First-principles data

## bare NiSi(010), in the setting Pnma, whose b is the shortest axis, Cl atom (bonded to W, and to Ni of the surface) of intact adsorbed WOCl4, coverage 0.89 per nm²
RPBE ΔSCF on r2SCAN+rVV10 geometries results
remark: not checked against measurements; the thin slab distorts; the surface is metastable, as it has a lower form; at best metastable, as a reacted form is lower
chemical shift of the chlorine 2p3/2 binding energy relative to chlorine bonded to tungsten in WOCl4 vapour, corrected by adding the work function of the adsorbate-free surface: -2.70 eV

## hydroxylated α-cristobalite SiO2(101) (single silanols, 4.9 OH/nm²), Cl atom (in Cl2HHfO; bonded to Hf; one of 2 alike) of the adsorbed product of the step O-HfCl3* + H2O → O-HfCl2(OH)* + HCl (earlier: HfCl4 binds at O-H and loses Cl as HCl), surface coverage 0.61 nm⁻²
HSE06 ΔSCF on r2SCAN+rVV10 geometries results
remark: not checked against measurements; the product may have lower forms
ΔE_B(Cl 2p3/2) relative to Hf-bonded Cl in HfCl4 gas: -1.20 eV

## pristine iridium (111) substrate, Cl atom (in ClMoO2; bonded to Mo) of the adsorbed product of the step MoO2Cl2 → MoO2Cl* + Cl*, surface coverage 0.98 nm⁻²
PBEsol ΔSCF on r2SCAN+rVV10 geometries results
remark: not checked against measurements; the product may have lower forms
chemical shift of the chlorine 2p3/2 binding energy relative to chlorine bonded to molybdenum in MoO2Cl2 vapour, corrected by adding the work function of the adsorbate-free surface: -2.44 eV

## pristine ruthenium (0001) substrate, Cl atom (in ClSi; bonded to Si) of reacted SiCl2 (split into ClSi (on Ru) and Cl (on Ru)), surface coverage 0.99 nm⁻²
r2SCAN ΔSCF on r2SCAN+rVV10 geometries results
remark: not checked against measurements; other products may be lower
chemical shift of the chlorine 2p3/2 binding energy relative to chlorine bonded to silicon in SiCl2 vapour, corrected by adding the work function of the adsorbate-free surface: -2.23 eV
Cl 2p3/2 binding-energy shift excluding final-state relaxation, relative to Cl bound to Si in gaseous SiCl2 and aligned to the vacuum level by adding the adsorbate-free work function: 0.12 eV
final-state contribution to the Cl 2p3/2 core-level shift relative to Cl bonded to Si in gas-phase SiCl2, with the work function of the adsorbate-free surface added: -2.35 eV

## monoclinic ZrO2(-111) hydroxylated to 4.5 bridged OH groups/nm², Cl atom (bonded to Hf; one of 2 alike) of intact adsorbed HfCl4, surface coverage 0.75 nm⁻²
HSE06 ΔSCF on r2SCAN+rVV10 geometries results
remark: not checked against measurements; a bond of the surface opens
ΔE_B(Cl 2p3/2) relative to Hf-bonded Cl in HfCl4 gas: -3.10 eV

## HfO2(001) (monoclinic, fluorinated, bridging F: 7.6 nm⁻²), Cl atom (bonded to Hf of the surface) of reacted SiMe3Cl (split into C3H9Si (on O) and Cl (on Hf)), surface coverage 0.95 nm⁻²
HSE06 ΔSCF on r2SCAN+rVV10 geometries results
remark: not checked against measurements; one of several forms of this termination; the surface is metastable, as it has a lower form; other products may be lower
Cl 2p3/2 XPS chemical shift from Cl bound to Si in gas-phase chlorotrimethylsilane (TMSCl): -1.66 eV

## pristine copper (111) substrate, Cl atom (in Al2Cl5; bonded to 2 Al) of reacted Al2Cl6 (split into Al2Cl5 (on Cu) and Cl (on Cu)), surface coverage 1.14 nm⁻²
PBEsol ΔSCF on r2SCAN+rVV10 geometries results
remark: not checked against measurements; other products may be lower
Cl 2p3/2 CLS relative to Cl coordinated to 2 Al in an isolated Al2Cl6 molecule, with the pre-adsorption surface work function added: -2.79 eV

## bare RuAl (110) substrate, Cl atom (bonded to Al and 2 Ru of the surface) of adsorbed atomic Cl, surface coverage 1.00 nm⁻²
r2SCAN ΔSCF on r2SCAN+rVV10 geometries results
remark: not checked against measurements
chemical shift of the chlorine 2p3/2 binding energy relative to chlorine bonded to hydrogen in HCl vapour, corrected by adding the work function of the adsorbate-free surface: -3.78 eV
Cl 2p3/2 binding-energy shift excluding final-state relaxation, relative to Cl bound to H in gaseous HCl and aligned to the vacuum level by adding the adsorbate-free work function: 0.62 eV
final-state contribution to the Cl 2p3/2 core-level shift relative to Cl bonded to H in gas-phase HCl, with the work function of the adsorbate-free surface added: -4.40 eV

## pristine tungsten (110) substrate, Cl atom (bonded to 3 W of the surface; one of 2 alike) of reacted AlCl3 (split into AlCl (on W) and 2 × Cl (on W)), surface coverage 0.88 nm⁻²
r2SCAN ΔSCF on r2SCAN+rVV10 geometries results
remark: not checked against measurements; other products may be lower
chemical shift of the chlorine 2p3/2 binding energy relative to chlorine bonded to aluminum in AlCl3 vapour, corrected by adding the work function of the adsorbate-free surface: -1.91 eV
Cl 2p3/2 binding-energy shift excluding final-state relaxation, relative to Cl bound to Al in gaseous AlCl3 and aligned to the vacuum level by adding the adsorbate-free work function: 1.54 eV
final-state contribution to the Cl 2p3/2 core-level shift relative to Cl bonded to Al in gas-phase AlCl3, with the work function of the adsorbate-free surface added: -3.45 eV

## H–Si(100)(2×1) with one Si–H bond per dimer atom, Cl atom (bonded to Si of the surface) of reacted ClF3 (split into Cl (on Si) and 3 × F (on Si)), surface coverage 0.85 nm⁻²
HSE06 ΔSCF on r2SCAN+rVV10 geometries results
remark: not checked against measurements; other products may be lower
XPS chemical shift of Cl 2p3/2 vs. Cl bonded to 3 F in ClF3(g): -9.36 eV

## pristine molybdenum (110) substrate, Cl atom (in Cl3W; bonded to W, and to 2 Mo of the surface; Cl-W 2.44 Å, Cl-surface Mo 2.60 to 2.65 Å) of the adsorbed product of the step WCl4* → WCl3* + Cl* (earlier: WCl5 dissociates at its bond to Cl), surface coverage 0.89 nm⁻²
r2SCAN ΔSCF on r2SCAN+rVV10 geometries results
remark: not checked against measurements; the product may have lower forms
chemical shift of the chlorine 2p3/2 binding energy relative to chlorine bonded to hydrogen in HCl vapour, corrected by adding the work function of the adsorbate-free surface: -3.07 eV
Cl 2p3/2 binding-energy shift excluding final-state relaxation, relative to Cl bound to H in gaseous HCl and aligned to the vacuum level by adding the adsorbate-free work function: 1.25 eV
final-state contribution to the Cl 2p3/2 core-level shift relative to Cl bonded to H in gas-phase HCl, with the work function of the adsorbate-free surface added: -4.32 eV

## hydroxylated α-Al2O3(0001), with 15.3 bridging OH per nm², Cl atom (in Cl2Hf; bonded to Hf) of the adsorbed product of the step O-H* + O-HfCl3* → (O)2HfCl2* + HCl (earlier: HfCl4 binds at O-H and loses Cl as HCl), coverage 0.73 per nm²
r2SCAN ΔSCF on r2SCAN+rVV10 geometries results
remark: not checked against measurements; the product may have lower forms
ΔE_B(Cl 2p3/2) relative to Hf-bonded Cl in HfCl4 gas: -3.78 eV
Cl 2p3/2 initial-state shift vs. Hf-bound Cl in HfCl4(g): -3.00 eV
final-state term of ΔBE(Cl 2p3/2) vs. gas-phase HfCl4 (reference Cl bonded to Hf): -0.78 eV